Relaxed structures from a DFT study of these cases:
- an O vacancy with added F near the interface of SiO2 on the polar faces of GaN
- an O vacancy near the interface of SiO2 on the polar faces of GaN

They can include metastable forms and reference structures, such as a clean host or a free molecule. Learned potentials proposed many of the starting structures, and made any amorphous part.

A periodic cell (FGa79H6N75O72Si33, charge -1), relaxed in r2SCAN:
266
Lattice="11.4786 0 0 -0.4415 11.4701 0 0.483 -0.349 25.1699" pbc="T T T"
N 2.307 8.878 0.358
N 8.485 7.237 0.497
N 3.253 5.78 0.65
N 4.611 11.159 0.573
N 9.405 4.213 0.669
N 6.276 4.913 0.698
N 0.131 6.509 0.686
N 5.44 8.061 0.654
N 1.907 0.505 0.818
N 1.035 3.508 0.819
N 10.728 9.604 0.806
N 7.741 10.393 0.819
N 10.332 1.218 0.874
N 7.222 1.957 0.864
N 4.142 2.762 0.937
Ga 1.88 7.109 1.248
Ga 4.072 9.402 1.203
Ga 8.047 5.459 1.271
Ga 10.285 7.777 1.267
Ga 1.045 10.134 1.316
Ga 6.778 0.153 1.391
Ga 3.735 0.925 1.355
Ga 9 2.463 1.432
Ga 2.785 4.017 1.431
Ga 11.141 4.77 1.36
Ga 5.041 6.229 1.358
Ga 7.25 8.592 1.353
Ga 0.576 1.741 1.495
Ga 5.913 3.219 1.513
Ga 9.475 10.928 1.496
N 8.089 5.528 3.236
N 1.927 7.083 3.205
N 10.279 7.811 3.229
N 4.118 9.353 3.18
N 6.783 0.157 3.329
N 3.708 0.926 3.308
N 2.799 4.019 3.34
N 11.174 4.758 3.299
N 5.02 6.293 3.275
N 7.222 8.572 3.273
N 1.05 10.107 3.256
N 0.61 1.715 3.397
N 8.984 2.471 3.366
N 5.907 3.228 3.411
N 9.445 10.883 3.401
Ga 3.247 5.813 3.94
Ga 0.15 6.557 3.906
Ga 5.441 8.088 3.924
Ga 2.377 8.851 3.924
Ga 1.94 0.415 3.969
Ga 10.318 1.206 4.037
Ga 7.228 1.937 4.021
Ga 4.123 2.715 3.998
Ga 1.028 3.51 3.999
Ga 9.405 4.268 3.974
Ga 6.35 5.03 3.987
Ga 8.54 7.29 3.95
Ga 10.769 9.579 3.959
Ga 7.668 10.356 3.992
Ga 4.574 11.115 3.962
N 1.93 0.415 5.899
N 7.225 1.947 5.941
N 4.127 2.724 5.925
N 1.038 3.496 5.912
N 9.407 4.266 5.908
N 6.347 5.033 5.916
N 3.271 5.805 5.866
N 0.166 6.557 5.854
N 8.543 7.301 5.894
N 5.467 8.082 5.875
N 2.389 8.86 5.866
N 10.78 9.593 5.893
N 7.678 10.355 5.926
N 4.585 11.12 5.904
N 10.327 1.195 5.96
Ga 2.801 4.029 6.542
Ga 11.184 4.767 6.537
Ga 1.943 7.073 6.507
Ga 10.31 7.823 6.548
Ga 6.795 0.161 6.583
Ga 3.687 0.926 6.558
Ga 0.631 1.704 6.59
Ga 8.992 2.472 6.584
Ga 5.906 3.244 6.572
Ga 8.098 5.533 6.616
Ga 5.028 6.305 6.576
Ga 7.23 8.577 6.585
Ga 4.151 9.341 6.575
Ga 1.055 10.114 6.582
Ga 9.457 10.863 6.585
N 1.969 7.077 8.423
N 6.811 0.166 8.518
N 3.685 0.933 8.484
N 0.659 1.707 8.518
N 8.994 2.461 8.503
N 5.911 3.25 8.505
N 2.796 4.048 8.453
N 11.179 4.755 8.458
N 5.048 6.306 8.522
N 10.303 7.824 8.483
N 7.245 8.582 8.536
N 4.175 9.34 8.529
N 1.063 10.12 8.531
N 9.482 10.857 8.517
N 8.085 5.526 8.57
Ga 0.2 6.55 9.021
Ga 10.361 1.202 9.15
Ga 4.103 2.752 9.059
Ga 4.585 11.166 9.124
Ga 7.229 1.963 9.169
Ga 1.047 3.511 9.171
Ga 9.432 4.231 9.17
Ga 3.268 5.805 9.164
Ga 8.559 7.308 9.217
Ga 5.506 8.058 9.224
Ga 2.38 8.832 9.15
Ga 10.794 9.575 9.215
Ga 7.72 10.371 9.195
Ga 1.945 0.431 9.268
Ga 6.311 5.01 9.257
N 4.052 2.784 10.934
N 0.257 6.567 10.886
N 10.378 1.2 11.033
N 7.194 1.965 11.11
N 1.02 3.565 11.1
N 9.417 4.202 11.106
N 3.3 5.825 11.068
N 2.429 8.827 11.092
N 7.767 10.378 11.124
N 4.585 11.189 11.073
N 8.555 7.285 11.195
N 5.529 8.079 11.239
N 10.833 9.507 11.2
N 1.983 0.422 11.268
N 6.261 4.98 11.266
Ga 4.181 9.392 11.493
Ga 11.183 4.859 11.624
Ga 6.836 0.169 11.735
Ga 3.765 1.066 11.733
Ga 9.021 2.385 11.75
Ga 5.774 3.125 11.718
Ga 10.395 7.649 11.67
Ga 9.571 10.904 11.737
Ga 2.785 4.055 11.754
Ga 8.074 5.454 11.775
Ga 1.949 7.029 11.775
Ga 7.312 8.642 11.912
Ga 1.119 10.077 11.886
Ga 0.594 1.774 12.021
Ga 4.951 6.301 11.97
O 10.69 5.996 13.108
O 4.907 2.002 13.19
H 2.896 4.056 13.275
H 1.772 6.876 13.281
O 6.041 11.109 13.411
O 8.799 1.812 13.468
O 10.1 11.237 13.454
O 8.199 5.301 13.571
O 1.378 9.617 13.624
O 7.424 8.895 13.728
O 4.748 6.406 13.807
Si 9.631 5.522 14.255
Si 9.611 0.732 14.362
Si 6.911 10.253 14.464
Si 4.926 2.352 14.79
O 6.019 3.571 14.896
Si 2.256 9.433 14.937
O 10.082 4.162 14.987
O 3.075 8.037 15.041
O 3.357 10.637 14.976
Si 3.868 6.629 15.143
O 8.119 11.169 15.077
O 3.47 2.837 15.302
O 2.771 5.416 15.332
O 9.621 6.745 15.329
O 10.478 1.556 15.481
O 5.375 1.107 15.721
O 0.927 3.399 15.7
O 5.85 10.032 15.693
Si 10.833 3.075 15.912
Si 2.44 3.933 15.898
Si 4.587 11.005 15.964
O 7.334 5.753 16.066
Si 6.739 4.228 16.186
O 1.363 9.55 16.274
Si 8.481 6.863 16.448
O 4.734 6.691 16.569
O 7.852 3.197 16.729
O 8.092 8.431 16.664
O 10.343 9.888 16.89
O 5.591 4.348 17.336
O 10.309 3.235 17.475
O 2.611 4.005 17.492
Si 0.352 9.598 17.491
Si 8.864 9.596 17.492
O 4.114 10.778 17.502
O 7.889 10.861 17.744
Si 5.219 5.837 17.875
O 9.065 6.419 17.899
Si 8.786 3.108 18.054
O 0.406 8.176 18.3
O 0.8 10.794 18.52
O 6.545 6.329 18.737
O 8.511 1.733 18.858
Si 2.659 4.797 18.872
O 4.005 5.708 18.941
Si 4.753 -0.187 19.016
Si 7.873 0.262 19.035
O 9.242 9.133 19.018
O 8.337 4.28 19.104
O 1.374 5.768 19.076
Si 8.091 5.886 19.077
O 6.282 0.289 19.21
O 3.849 1.144 19.251
Si 0.926 7.256 19.521
O 2.697 3.614 19.964
O 3.904 10.05 20.023
Si 1.077 -0.206 20.066
O 2.241 7.949 20.168
Si 3.01 2.07 20.285
O 1.568 1.305 20.387
Si 9.313 10.055 20.352
O 8.012 11.007 20.381
O 8.568 6.533 20.486
O 10.564 11.074 20.462
O 11.205 7.087 20.626
Si 2.764 9.293 20.898
O 1.508 10.301 21.029
Si 9.745 7.324 21.267
O 9.421 8.9 21.47
O 3.933 2.219 21.613
O 5.315 0.063 22.328
O 3.155 8.826 22.427
Si 4.812 1.519 22.754
O 9.703 6.77 22.828
O 5.63 8.993 23.342
O 4.979 4.594 23.414
O 2.358 5.268 23.44
O 6.031 2.301 23.5
O 11.112 4.584 23.509
O 0.981 7.751 23.527
O 9.784 2.243 23.586
O 8.403 4.446 23.593
O 7.011 6.573 23.612
O 1.113 1.252 23.714
Si 2.193 8.768 23.748
O 7.789 -0.251 23.754
F 4.403 6.936 23.757
O 8.237 8.638 23.828
O 1.657 10.293 23.801
O 9.913 10.652 23.782
Ga 5.59 10.753 23.774
O 3.686 1.135 23.921
Ga 6.645 4.024 23.936
Ga 0.712 5.974 23.903
Si 8.58 7.057 23.941
Si 9.823 3.781 24.022
Ga 10.855 0.901 24.081
Si 3.777 5.329 24.082
Si 5.929 7.68 24.098
Si 2.316 0.356 24.241
Si 8.451 10.186 24.226
H 7.689 1.572 25.009
H 1.499 3.08 24.968
H 11.148 9.363 24.959
H 4.702 2.412 25.093

A periodic cell (FGa79H6N75O72Si33, net moment 1 μB), relaxed in r2SCAN:
266
Lattice="11.4786 0 0 -0.4415 11.4701 0 0.483 -0.349 25.1699" pbc="T T T"
N 2.335 8.845 0.405
N 8.506 7.089 0.467
N 5.55 8.044 0.622
N 4.594 11.126 0.586
N 9.432 4.148 0.727
N 6.292 4.863 0.713
N 3.273 5.758 0.663
N 0.165 6.458 0.709
N 1.897 0.464 0.812
N 1.045 3.463 0.835
N 10.73 9.538 0.798
N 10.326 1.164 0.866
N 7.22 1.913 0.886
N 4.131 2.716 0.941
N 7.752 10.337 0.851
Ga 10.298 7.704 1.245
Ga 4.118 9.331 1.161
Ga 5.055 6.24 1.307
Ga 1.915 7.078 1.269
Ga 1.057 10.083 1.298
Ga 6.765 0.099 1.391
Ga 3.716 0.878 1.362
Ga 2.798 4.003 1.427
Ga 11.18 4.73 1.4
Ga 8.059 5.382 1.36
Ga 7.317 8.51 1.366
Ga 0.577 1.696 1.484
Ga 9 2.389 1.463
Ga 5.895 3.164 1.521
Ga 9.488 10.869 1.492
N 5.023 6.254 3.249
N 1.928 7.037 3.228
N 10.278 7.755 3.224
N 4.129 9.299 3.167
N 6.776 0.107 3.332
N 3.696 0.881 3.317
N 2.796 3.977 3.346
N 11.174 4.712 3.329
N 8.086 5.47 3.285
N 7.245 8.514 3.285
N 1.048 10.06 3.251
N 0.602 1.671 3.396
N 8.977 2.418 3.389
N 5.891 3.183 3.419
N 9.45 10.833 3.402
Ga 3.254 5.769 3.939
Ga 0.153 6.515 3.919
Ga 5.446 8.04 3.913
Ga 2.384 8.812 3.916
Ga 10.773 9.525 3.948
Ga 1.929 0.365 3.967
Ga 10.319 1.152 4.041
Ga 7.209 1.887 4.022
Ga 4.105 2.669 4.006
Ga 1.033 3.46 4.005
Ga 9.41 4.213 3.997
Ga 6.324 4.988 3.993
Ga 8.55 7.243 3.971
Ga 7.668 10.308 3.982
Ga 4.564 11.062 3.952
N 1.914 0.369 5.905
N 7.194 1.905 5.941
N 4.099 2.682 5.94
N 1.023 3.449 5.922
N 9.396 4.229 5.924
N 6.323 4.993 5.921
N 3.258 5.755 5.873
N 0.153 6.511 5.872
N 8.533 7.26 5.908
N 5.452 8.037 5.867
N 2.376 8.818 5.863
N 10.772 9.541 5.888
N 7.66 10.312 5.918
N 4.566 11.077 5.897
N 10.31 1.15 5.968
Ga 11.176 4.72 6.55
Ga 1.937 7.032 6.511
Ga 6.771 0.113 6.579
Ga 3.674 0.875 6.563
Ga 0.62 1.659 6.583
Ga 8.96 2.435 6.559
Ga 5.876 3.207 6.57
Ga 2.776 3.988 6.564
Ga 8.073 5.494 6.613
Ga 5.006 6.269 6.587
Ga 10.298 7.779 6.556
Ga 7.206 8.535 6.583
Ga 4.137 9.298 6.571
Ga 1.044 10.065 6.583
Ga 9.44 10.803 6.56
N 1.951 7.037 8.426
N 6.779 0.124 8.516
N 3.663 0.883 8.498
N 0.624 1.658 8.526
N 8.939 2.442 8.473
N 5.86 3.22 8.503
N 2.737 3.998 8.493
N 11.16 4.705 8.481
N 5.006 6.268 8.53
N 10.282 7.785 8.494
N 7.211 8.545 8.529
N 4.149 9.299 8.509
N 1.041 10.076 8.541
N 9.457 10.798 8.495
N 8.049 5.496 8.562
Ga 10.286 1.159 9.034
Ga 0.187 6.514 9.018
Ga 7.175 1.931 9.143
Ga 4.065 2.708 9.071
Ga 1.928 0.378 9.235
Ga 0.996 3.449 9.203
Ga 9.39 4.21 9.151
Ga 3.235 5.765 9.187
Ga 8.523 7.278 9.212
Ga 2.383 8.79 9.178
Ga 10.775 9.532 9.22
Ga 7.689 10.328 9.173
Ga 4.557 11.089 9.162
Ga 6.272 4.981 9.259
Ga 5.459 8.036 9.254
N 10.244 1.175 10.906
N 3.993 2.749 10.948
N 0.238 6.509 10.879
N 7.141 1.955 11.08
N 9.37 4.201 11.085
N 3.242 5.755 11.102
N 2.4 8.789 11.083
N 7.752 10.361 11.111
N 4.552 11.137 11.092
N 0.912 3.421 11.218
N 8.529 7.264 11.182
N 5.505 8.037 11.209
N 10.803 9.484 11.244
N 1.937 0.394 11.28
N 6.223 4.948 11.265
Ga 11.12 4.84 11.625
Ga 6.789 0.145 11.68
Ga 3.773 1.016 11.715
Ga 0.449 1.558 11.713
Ga 8.929 2.406 11.679
Ga 5.728 3.111 11.731
Ga 10.366 7.596 11.674
Ga 9.545 10.894 11.694
Ga 2.736 3.996 11.799
Ga 8.024 5.449 11.778
Ga 1.923 7.017 11.784
Ga 7.257 8.609 11.879
Ga 4.138 9.336 11.881
Ga 1.133 10.003 11.905
Ga 4.926 6.298 11.961
O 10.641 6.042 13.081
O 10.949 0.32 13.207
O 4.89 2.075 13.213
H 2.733 3.941 13.324
H 1.707 6.911 13.292
O 6.706 -0.069 13.445
O 8.963 2.022 13.451
O 8.175 5.339 13.575
O 7.423 8.981 13.668
O 1.396 9.753 13.679
O 4.761 6.426 13.796
Si 9.822 0.936 14.273
Si 9.598 5.601 14.259
Si 7.074 10.393 14.391
Si 4.954 2.448 14.811
O 8.493 11.144 14.8
O 6.041 3.672 14.895
Si 2.344 9.528 14.946
O 10.111 4.273 15.003
O 3.092 8.097 15.024
O 3.497 10.686 14.967
Si 3.901 6.704 15.133
O 3.501 2.922 15.348
O 2.806 5.498 15.336
O 9.609 6.85 15.299
O 10.576 1.691 15.494
O 5.43 1.222 15.742
O 0.965 3.518 15.686
O 6.07 10.249 15.677
Si 10.878 3.219 15.948
Si 2.479 4.033 15.927
Si 4.717 11.102 15.95
O 7.353 5.861 16.066
Si 6.756 4.335 16.187
O 1.475 9.683 16.301
Si 8.499 6.97 16.453
O 4.772 6.794 16.55
O 7.885 3.315 16.728
O 8.142 8.543 16.676
O 10.417 9.951 16.855
O 5.608 4.454 17.336
O 10.341 3.367 17.495
O 2.597 4.119 17.521
Si 0.417 9.661 17.482
Si 8.948 9.696 17.493
O 4.229 10.836 17.475
O 8.004 10.995 17.705
Si 5.237 5.949 17.868
O 9.086 6.515 17.899
Si 8.809 3.228 18.061
O 0.435 8.209 18.234
O 0.809 10.835 18.554
O 6.563 6.443 18.725
O 8.557 1.848 18.853
Si 2.687 4.907 18.905
O 4.016 5.841 18.926
Si 4.816 -0.104 18.988
Si 7.936 0.368 19.006
O 9.322 9.252 19.025
O 8.347 4.388 19.113
Si 8.101 5.993 19.076
O 6.345 0.384 19.176
O 3.893 1.219 19.22
O 1.392 5.852 19.164
Si 0.924 7.36 19.521
O 2.798 3.712 19.977
O 3.961 10.136 19.99
Si 1.11 -0.099 20.078
O 2.212 8.114 20.137
O 1.575 1.438 20.307
Si 3.049 2.148 20.253
Si 9.349 10.153 20.375
O 8.061 11.119 20.359
O 8.56 6.629 20.494
O 10.616 11.145 20.54
O 11.182 7.242 20.613
Si 2.8 9.423 20.878
O 1.606 10.499 21.06
Si 9.727 7.43 21.282
O 9.357 8.993 21.502
O 3.94 2.234 21.61
O 5.354 0.095 22.32
O 3.186 8.928 22.378
Si 4.798 1.529 22.753
O 9.705 6.831 22.823
O 4.962 4.697 23.383
O 5.436 8.916 23.427
O 6.004 2.352 23.511
O 11.09 4.598 23.529
O 1.134 7.623 23.492
O 9.733 2.24 23.624
O 2.296 4.882 23.581
O 6.995 6.468 23.567
O 1.064 1.133 23.69
O 8.511 4.634 23.726
F 3.887 6.931 23.703
Si 2.309 8.685 23.733
O 7.713 -0.269 23.825
O 9.825 10.578 23.78
Ga 5.512 10.707 23.77
O 3.659 1.085 23.894
Ga 0.811 5.888 23.933
Si 8.619 6.368 23.906
O 7.953 8.596 23.888
O 1.664 10.186 23.858
Ga 6.53 4.074 23.991
Ga 10.803 0.829 24.073
Si 9.904 3.741 24.12
Si 3.717 5.369 24.061
Si 6.44 7.922 24.087
Si 2.298 0.275 24.224
Si 8.367 10.138 24.256
H 7.682 1.528 25.032
H 1.536 3.089 24.98
H 11.156 9.295 24.951
H 4.68 2.362 25.097

A periodic cell (FGa79H6N75O72Si33, charge -1), relaxed in r2SCAN:
266
Lattice="11.4786 0 0 -0.4415 11.4701 0 0.483 -0.349 25.1699" pbc="T T T"
N 2.278 8.879 0.404
N 8.465 7.217 0.513
N 4.598 11.101 0.59
N 9.363 4.199 0.703
N 6.232 4.897 0.728
N 3.205 5.745 0.689
N 0.121 6.487 0.702
N 5.427 8.041 0.659
N 10.696 9.574 0.835
N 7.72 10.372 0.842
N 1.875 0.463 0.864
N 10.304 1.191 0.918
N 7.205 1.934 0.897
N 0.951 3.452 0.887
N 4.141 2.658 1.014
Ga 1.9 7.058 1.222
Ga 4.057 9.343 1.202
Ga 2.761 3.961 1.342
Ga 7.995 5.446 1.264
Ga 4.955 6.214 1.322
Ga 10.263 7.739 1.255
Ga 7.204 8.565 1.329
Ga 1.015 10.092 1.332
Ga 6.75 0.125 1.384
Ga 3.718 0.848 1.373
Ga 8.976 2.446 1.445
Ga 11.108 4.755 1.367
Ga 0.547 1.696 1.536
Ga 5.887 3.196 1.518
Ga 9.445 10.897 1.507
N 1.885 7.047 3.238
N 10.242 7.777 3.245
N 4.082 9.316 3.208
N 6.743 0.124 3.346
N 2.757 3.965 3.332
N 11.133 4.729 3.327
N 8.049 5.499 3.255
N 4.979 6.259 3.287
N 7.182 8.541 3.278
N 1.011 10.067 3.289
N 3.667 0.873 3.351
N 0.572 1.669 3.449
N 8.945 2.44 3.397
N 5.867 3.196 3.438
N 9.408 10.847 3.429
Ga 3.204 5.759 3.905
Ga 0.117 6.526 3.902
Ga 8.499 7.262 3.934
Ga 5.4 8.043 3.909
Ga 2.341 8.804 3.923
Ga 1.904 0.369 3.981
Ga 10.276 1.171 4.039
Ga 7.181 1.905 4.011
Ga 4.072 2.682 3.978
Ga 1.001 3.48 3.983
Ga 9.366 4.245 3.966
Ga 6.301 5.005 3.97
Ga 10.733 9.537 3.952
Ga 7.624 10.317 3.975
Ga 4.538 11.071 3.964
N 1.887 0.373 5.934
N 4.072 2.686 5.942
N 0.991 3.459 5.925
N 9.362 4.24 5.92
N 6.298 4.999 5.926
N 3.223 5.755 5.873
N 0.118 6.518 5.882
N 8.498 7.273 5.901
N 5.419 8.044 5.889
N 2.345 8.822 5.892
N 10.739 9.551 5.907
N 7.628 10.318 5.932
N 4.542 11.081 5.93
N 10.276 1.158 5.984
N 7.167 1.909 5.951
Ga 8.93 2.449 6.544
Ga 5.849 3.212 6.549
Ga 2.748 3.99 6.543
Ga 11.142 4.727 6.527
Ga 1.903 7.028 6.493
Ga 10.263 7.783 6.539
Ga 6.75 0.122 6.572
Ga 3.648 0.888 6.552
Ga 0.588 1.67 6.565
Ga 8.045 5.505 6.591
Ga 4.973 6.265 6.559
Ga 7.178 8.54 6.568
Ga 4.106 9.302 6.57
Ga 1.011 10.07 6.576
Ga 9.407 10.813 6.552
N 1.926 7.033 8.428
N 6.76 0.128 8.533
N 3.64 0.891 8.509
N 0.601 1.66 8.527
N 8.916 2.444 8.475
N 5.84 3.218 8.504
N 2.717 4 8.492
N 11.136 4.706 8.477
N 4.984 6.264 8.532
N 10.256 7.788 8.497
N 7.192 8.547 8.54
N 4.123 9.304 8.549
N 9.428 10.802 8.506
N 8.028 5.5 8.561
N 1.012 10.079 8.556
Ga 10.264 1.164 9.023
Ga 0.156 6.511 8.997
Ga 7.159 1.938 9.135
Ga 4.046 2.718 9.063
Ga 9.368 4.211 9.132
Ga 2.333 8.782 9.14
Ga 4.541 11.119 9.128
Ga 1.903 0.385 9.222
Ga 0.976 3.453 9.179
Ga 6.259 4.975 9.235
Ga 3.211 5.762 9.172
Ga 8.506 7.274 9.202
Ga 5.455 8.016 9.207
Ga 10.743 9.534 9.209
Ga 7.668 10.33 9.175
N 10.232 1.174 10.906
N 0.221 6.512 10.867
N 3.984 2.747 10.951
N 7.123 1.944 11.088
N 9.354 4.194 11.075
N 3.225 5.755 11.1
N 2.37 8.786 11.092
N 7.735 10.356 11.127
N 4.531 11.139 11.115
N 0.903 3.425 11.207
N 8.506 7.26 11.188
N 5.482 8.039 11.236
N 1.923 0.394 11.288
N 6.213 4.945 11.255
N 10.788 9.477 11.252
Ga 4.123 9.329 11.498
Ga 11.104 4.831 11.602
Ga 6.793 0.148 11.707
Ga 3.74 1.034 11.74
Ga 0.437 1.571 11.698
Ga 8.919 2.404 11.674
Ga 5.717 3.109 11.726
Ga 10.348 7.589 11.668
Ga 9.534 10.894 11.69
Ga 2.718 3.991 11.792
Ga 8.014 5.438 11.769
Ga 1.892 6.988 11.784
Ga 7.266 8.608 11.897
Ga 1.093 10.022 11.913
Ga 4.912 6.257 11.956
O 10.642 6.018 13.065
O 10.934 0.288 13.206
O 4.883 2.04 13.216
H 2.729 3.943 13.319
H 1.688 6.92 13.294
O 8.932 1.983 13.444
O 6.639 -0.159 13.455
O 8.182 5.297 13.564
O 7.39 8.937 13.696
O 1.475 9.759 13.662
O 4.804 6.352 13.789
Si 9.605 5.567 14.243
Si 9.811 0.913 14.265
Si 7.058 10.356 14.417
Si 4.961 2.42 14.815
O 8.475 11.122 14.786
O 6.065 3.629 14.881
O 3.189 8.082 14.908
Si 2.389 9.488 14.943
O 10.126 4.242 14.985
O 3.53 10.653 14.986
Si 3.941 6.665 15.117
O 3.512 2.915 15.338
O 2.814 5.491 15.331
O 9.626 6.824 15.27
O 10.583 1.669 15.473
O 0.98 3.5 15.685
O 6.083 10.234 15.725
O 5.427 1.2 15.761
Si 10.892 3.194 15.94
Si 2.492 4.023 15.931
O 7.379 5.827 16.037
Si 4.726 11.082 15.999
Si 6.786 4.301 16.169
O 1.526 9.534 16.298
Si 8.525 6.937 16.435
O 4.799 6.773 16.534
O 7.91 3.278 16.711
O 8.18 8.513 16.652
O 10.492 9.866 16.857
O 5.634 4.431 17.31
O 10.358 3.336 17.483
O 2.629 4.105 17.518
Si 0.488 9.583 17.505
Si 9.01 9.644 17.485
O 4.222 10.808 17.513
O 8.101 10.969 17.683
Si 5.281 5.927 17.854
O 9.127 6.466 17.862
Si 8.827 3.193 18.055
O 0.517 8.167 18.311
O 0.916 10.794 18.513
O 6.614 6.427 18.683
O 8.579 1.811 18.838
Si 2.755 4.864 18.92
O 4.072 5.816 18.914
Si 4.874 -0.179 19.047
Si 8.007 0.31 18.999
O 9.356 9.18 19.005
O 6.417 0.278 19.15
O 8.365 4.359 19.091
Si 8.148 5.969 19.061
O 1.467 5.805 19.19
O 3.989 1.156 19.314
Si 0.999 7.298 19.597
Si 1.186 -0.14 20.042
O 2.903 3.656 19.96
O 4.033 10.046 20.034
O 2.274 8.05 20.243
O 1.616 1.407 20.254
Si 3.098 2.098 20.301
O 8.14 11.063 20.341
Si 9.425 10.091 20.354
O 10.685 11.095 20.45
O 8.614 6.619 20.454
O 11.243 7.122 20.647
Si 2.863 9.378 20.958
O 1.675 10.473 21.04
Si 9.786 7.357 21.301
O 9.497 8.944 21.471
O 3.874 2.186 21.71
O 5.411 0.104 22.311
O 3.21 8.945 22.494
Si 4.804 1.496 22.822
O 9.687 6.751 22.82
O 5.036 4.83 23.337
O 2.369 5.281 23.343
O 5.81 8.993 23.328
O 1.015 7.716 23.52
O 9.782 2.243 23.615
O 5.954 2.349 23.58
O 8.37 4.432 23.62
O 11.079 4.592 23.555
O 7.019 6.609 23.633
O 7.798 -0.223 23.808
O 1.134 1.24 23.75
F 4.339 7.08 23.829
Si 2.209 8.74 23.785
O 8.385 8.66 23.831
Ga 5.607 10.718 23.765
O 9.922 10.688 23.811
Ga 6.582 4.1 23.931
Ga 0.777 5.927 23.904
Si 8.571 7.073 23.947
O 1.561 10.233 23.855
O 3.724 0.941 23.959
Si 9.792 3.784 24.049
Ga 10.867 0.922 24.12
Si 3.62 4.634 24.105
Si 5.811 7.62 24.071
Si 8.463 10.198 24.246
Si 2.295 0.289 24.279
H 7.671 1.563 25.041
H 1.45 3.017 25.035
H 11.13 9.343 24.987
H 4.673 2.353 25.167
